DFT results

Q: What does r2SCAN+rVV10 give for a (1 0 0)-oriented Co<sub>3</sub>PtPd<sub>2</sub> surface in C2/m (thickness t = 10.9 Å)?
A: The DOS within ~0.2 eV of E<sub>F</sub> is 0.892 states/eV per atom, the degree of spin polarisation around E<sub>F</sub> is -68.85 % and the maximum local spin moment is 2.194 Bohr magnetons.

Task: estimate the r2SCAN result for a (11-20)-oriented TiIr<sub>2</sub>RhAl<sub>4</sub> surface in R-3m (thickness t = 10.7 Å) (remark: not the ground state).
Answer: DOS within ~0.2 eV of E<sub>F</sub> 0.423 states/eV per atom, degree of spin polarisation around E<sub>F</sub> 10.14 % and maximum local spin moment 1.087 Bohr magnetons

Q: What does WC give for a (1 0 1)-oriented La<sub>4</sub>PdNi surface in P4/mcc (thickness t = 7.1 Å)?
A: The DOS within ~0.2 eV of E<sub>F</sub> is 1.110 states/eV per atom.

Task: estimate the HSE06 result for a (0 1 0)-oriented Pd<sub>4</sub>BiAs<sub>3</sub> surface in Imm2 (thickness t = 12.0 Å).
Answer: DOS within ~0.2 eV of E<sub>F</sub> 0.414 states/eV per atom